Simulation summary

With DFT (r2SCAN), we obtain for WNbC2 in Pmm2 (remark: without LO-TO splitting) a highest zone-center phonon of 643 cm-1. With MACE-MPA-0 (machine-learned potential), we obtain for orthorhombic Nb5Sn in Cmmm (remark: without LO-TO splitting) a highest zone-center phonon of 214 cm-1. With DFT (r2SCAN), we obtain for tetragonal MgHgSe2 in I-42d (remark: without LO-TO splitting) a highest zone-center phonon of 288 cm-1. Calculations on monoclinic Zn4Pb2Se4TeS in Cm (on the lattice of Zn4Hg2Se4TeS) with DFT (r2SCAN) (remark: without LO-TO splitting) yield a highest zone-center phonon of 272 cm-1. With hybrid DFT (HSE06), we obtain for tetragonal PbSiN2 in I-42d (remark: without LO-TO splitting) a highest zone-center phonon of 983 cm-1. Calculations on Ga4C3 in R-3m (on the lattice of Al4C3) with hybrid DFT (HSE06) (remark: without LO-TO splitting) yield a highest zone-center phonon of 826 cm-1. Calculations on α-O in C2/m (at 4.5 GPa) with sX-LDA (remark: without LO-TO splitting) yield a highest zone-center phonon of 1841 cm-1. With PET-OMat-S (machine-learned potential), we obtain for CaMg2P2 in P-3m1 (-2.4% uniaxial strain along [0001]) (remark: without LO-TO splitting) a highest zone-center phonon of 315 cm-1. Calculations on cubic ZnCd2 in Fm-3m with optB88-vdW (remark: without LO-TO splitting) yield a highest zone-center phonon of 137 cm-1. With hybrid DFT (HSE06), we obtain for monoclinic Ag2HgGeS3Se in Cm (remark: without LO-TO splitting) a highest zone-center phonon of 374 cm-1. With SevenNet-0 (machine-learned potential), we obtain for hexagonal Pb5HgSe4Te2 in P-6m2 (remark: without LO-TO splitting) a highest zone-center phonon of 142 cm-1. With BLYP, we obtain for K5AuO2Te in P4/mmm (remark: without LO-TO splitting) a highest zone-center phonon of 532 cm-1.